Task: estimate the r2SCAN meta-GGA result for Ti2Ag (space group I4/mmm).
Answer: first moment of the normalized titanium partial phonon density of states 217 cm^-1 and first moment of the normalized silver partial phonon density of states 104 cm^-1

Q: What does r2SCAN with spin–orbit coupling give for Ga2 In1 N3 (space group Cmc2_1)?
A: The Seebeck coefficient α at 900 K without doping is -606 uV/K.

Q: What does r2SCAN+rVV10 give for Dy1 Rb1 Te3 Zn1 (space group Cmcm) (at 300 K)?
A: The median group velocity vg of the heat carriers in the most thermally resistive direction is 0.83 km/s and the median lifetime of heat-carrying phonons along the direction of lowest thermal conductivity is 16 ps.

Task: estimate the r2SCAN+rVV10 result for C6H4Cl2N2Ni (space group Pnma) (remark: has imaginary modes; without LO-TO splitting).
Answer: top zone-centre optical mode 3219 cm^-1

Task: estimate the HSE06 hybrid DFT result for Cu1 Ge1 Ho3 S7 (space group P6_3).
Answer: high-frequency dielectric constant 6.70, optical index n 2.59, birefringence magnitude 0.025, reflectivity below the band gap 0.196 and electronic dipole polarizability 37.8 Å³ per formula unit

Task: estimate the r2SCAN+rVV10 result for Ba3 Mg2 Sb4 (space group C2/m) (at 300 K).
Answer: ω at 50% κph accumulation (100 nm grains) 49 cm^-1 and ω at 90% κph accumulation (100 nm grains) 87 cm^-1

Q: What does r2SCAN+rVV10 give for CuPtS4 (space group C2/c) (remark: without LO-TO splitting)?
A: The top zone-centre optical mode is 474 cm^-1.

Task: estimate the HSE06 with spin–orbit coupling result for electrons in SrCa4Se5 (space group C2/m).
Answer: thermoelectric power (TEP) at 900 K with doping of 1e+18 per cubic centimetre -630 uV/K, thermoelectric power (TEP) at 900 K with doping of 1e+19 per cubic centimetre -432 uV/K, thermoelectric power (TEP) at 900 K with doping of 1e+20 per cubic centimetre -239 uV/K and thermoelectric power (TEP) at 900 K with doping of 1e+21 per cubic centimetre -77 uV/K

Task: estimate the HSE06 with spin–orbit coupling result for holes in the valence band of La1 Mg1 Nb1 O6 Sr1 (space group I-4).
Answer: thermoelectric power (TEP) at room temperature with doping of 1e+18 per cubic centimetre 721 uV/K, thermoelectric power (TEP) at room temperature with doping of 1e+19 per cubic centimetre 523 uV/K, thermoelectric power (TEP) at room temperature with doping of 1e+20 per cubic centimetre 329 uV/K and thermoelectric power (TEP) at room temperature with doping of 1e+21 per cubic centimetre 156 uV/K

Q: What does r2SCAN+U give for rutile NiF2 (space group P42/mnm) (at 300 K)?
A: The phononic part of the thermal conductivity for heat flow along the crystallographic a axis is 15 W/(m K), the κ_lat (b axis) is 15 W/(m K) and the lattice thermal conductivity along [001] is 26 W/(m K).

Task: estimate the HSE06 with spin–orbit coupling result for holes in the valence band of Ga1 O1 (space group P4_12_12) (remark: The holes are so heavy that they may hop rather than move in bands, which the calculation assumes).
Answer: thermoelectric power (TEP) at room temperature with doping of 1e+18 per cubic centimetre 832 uV/K, thermoelectric power (TEP) at room temperature with doping of 1e+19 per cubic centimetre 633 uV/K, thermoelectric power (TEP) at room temperature with doping of 1e+20 per cubic centimetre 434 uV/K and thermoelectric power (TEP) at room temperature with doping of 1e+21 per cubic centimetre 233 uV/K

Q: What does r2SCAN meta-GGA give for Cu2 O3 Sr1 (space group Cmmm) (at 300 K)?
A: The median vg (heat carriers, highest-κ direction) is 2.9 km/s and the median relaxation time τ of the heat carriers in the direction of maximum thermal conductivity is 4.9 ps.